First-principles data

r2SCAN+rVV10 on r2SCAN geometries run on hexagonal Ru [P63/mmc], (0001) cleavage through a layer of substitutional Cd on Ru sites, 3.95 Cd per nm² or 1 per 4 primitive cells of the plane, neutral cell, cut between atomic planes 2.13 Å apart (remark: the same calculation in r2SCAN missed its lab check; r2SCAN probably overstates the clean faces' magnetism) finished: change in the relaxed work of separation per Cd atom (its segregation energy from the crystal to the new surface, negative if it embrittles) = -2.35 eV, relative change in the relaxed work of separation (from the pure crystal's) = -22.8 %
HSE06 (partly with r2SCAN force constants) + T-matrix and Boltzmann transport run on 4H-SiC [P63mc], Mn on C's site, 4H polytype, quasi-cubic (k) C site, charge +1, 2 unpaired electrons, Mn relaxed off the site, like an interstitial beside a vacancy, no free-carrier scattering, 1e20 defects/cm³, averaged over directions (remark: the same calculation in r2SCAN missed its lab check on dopants that give free carriers; leaves out scattering by the defect's spin or reorientation; from a small supercell, whose images affect the defect strongly) finished: lattice thermal conductivity at 300 K (with only the defect's mass change) = 255 W/(m K)